First-principles data

zincblende BP [F-43m] by HSE06 => distance from P to B (the 4 nearest B) 1.96 Å, stretching force constant between P and B (the 4 nearest B) 10.1 eV/Å²